Within MACE-MPA-0 (machine-learned potential), a (010) slab of PtGeO₃ (space group Cc, No. 9) (d_slab = 17.6 Å) is found to have a surface energy of 1.1 J/m².
Ba3SrF4I4 (space group I4mm) was studied in PBEsol (remark: doubtful: it includes the strain energy of another functional's geometry), where its energy of mixing from BaFI and SrFI in the P4/nmm structure equals 15.32 meV/atom.
The (100) surface of TaNbN2 (space group Imm2) (4.4 Å film) was studied in rev-vdW-DF2, where its density of states within about 0.2 eV of the Fermi level equals 0.817 states/eV per atom.
The (11-20) surface of ZrTiGe2 (space group R-3m) (7.6 Å film) was studied in PBE, where its calculated band gap equals 0.0 eV.